Calculated properties

compound, system, method, remark, D(0 K) [eV]
gas-phase dissociation CF3CHFCF3⁻ (much stretched) → CF3CHCF3⁻ + F, "parent molecule: 1,1,1,2,3,3,3-heptafluoropropane", ωB97M-V//ωB97X-D3(BJ), not checked against measurements, 2.17
the gas-phase dissociation FeOCl2⁻ → FeOCl + Cl⁻, -, ωB97M-V//ωB97X-D3(BJ), not checked against measurements; the double hybrid and the other functionals disagree; a ground state's spin is unsure, 2.87
fragmentation of gaseous SiH2ClI⁺ to SiH2Cl⁺ and a neutral I atom, -, ωB97M-V//ωB97X-D3(BJ), not checked against measurements, 1.24
the gas-phase dissociation Si(NMe2)3⁺ → Si(NMe2)2 + NMe2⁺, -, ωB97M-V//ωB97X-D3(BJ), "not checked against measurements; a ground state's spin is unsure; the ion is taken intact, though it has a lower isomer", 5.92
the gas-phase dissociation Rh(SiH3)(CO)2⁻ → Rh(SiH3)(CO)⁻ + CO, -, ωB97M-V//ωB97X-D3(BJ), not checked against measurements, 1.49
gas-phase dissociation GaH2(SMe)⁻ → GaH2⁻ + SMe, -, ωB97M-V//ωB97X-D3(BJ), not checked against measurements, 2.70
the gas-phase dissociation Ni(dmap)⁻ → Ni + dmap⁻, dmap: 1-dimethylamino-2-propoxo, ωB97M-V//ωB97X-D3(BJ), not checked against measurements; the double hybrid and the other functionals disagree; a ground state's spin is unsure, 2.21
the gas-phase dissociation GeH(SiH3)⁺ (rearranged) → Ge(SiH3) + H⁺, -, ωB97M-V//ωB97X-D3(BJ), not checked against measurements, 8.41